Simulation summary

C<sub>3</sub>H<sub>6</sub>N<sub>4</sub>O<sub>3</sub> (C2/c) by r2SCAN+rVV10 => hole mass (along b) 6.9 m_e, hole mass (at 2° from a) 12 m_e
LaY<sub>2</sub>Pd<sub>4</sub>Ga<sub>2</sub> (C2/m) by r²SCAN => colour CIELAB (L*) 77, colour CIELAB (a*) 2, colour CIELAB (b*) 13, colour CIELAB (C*) 13
RbAgNpCl<sub>6</sub> (P-31c) by r2SCAN+U => mean Bader basin volume (Rb) 29.1 Å³, mean Bader basin volume (Ag) 19.8 Å³, mean Bader basin volume (Np) 18.4 Å³, mean Bader basin volume (Cl) 33.9 Å³
La<sub>2</sub>Ru<sub>2</sub>Ga (Cmce) by r²SCAN => resistivity times mean free path along worst axis 26.1 ×10⁻¹⁶ Ω m²
cubic double perovskite Sr<sub>2</sub>MgTeO<sub>6</sub> by r²SCAN => mean Bader charge (Sr) 1.64 e, mean Bader charge (Mg) 1.77 e, mean Bader charge (Te) 3.48 e, mean Bader charge (O) -1.42 e
BaCa(CO<sub>3</sub>)<sub>2</sub> (P2<sub>1</sub>/m) by r²SCAN => quadrupole coupling size (Ca) 0.982 MHz, highest NQR line (Ca) 0.208 MHz
Mg<sub>2</sub>Ni<sub>6</sub>C (P4/mmm) by HSE06 => computed band gap 0.00 eV
Cs2EuAt4 (I4/mmm) by r2SCAN+rVV10 => mean Bader basin volume (Cs) 45.1 Å³, mean Bader basin volume (Eu) 21.7 Å³, mean Bader basin volume (At) 64.4 Å³
Dy<sub>2</sub>Ru<sub>3</sub>Ge<sub>5</sub> (Ibam) by r²SCAN => permittivity at 633 nm (ε1) 10, permittivity at 633 nm (ε2) 16
ScNb<sub>2</sub>Si<sub>2</sub> (P4/mbm) by r²SCAN => permittivity at 633 nm (ε1) 8.1, permittivity at 633 nm (ε2) 24
La<sub>3</sub>SnO (C2/m) by r2SCAN+rVV10 => interband ε2 (3 eV) 11, interband ε2 (5 eV) 6.2
Sc<sub>5</sub>Al<sub>3</sub> (P4/mmm) by r²SCAN => volume 20.8 Å³ per atom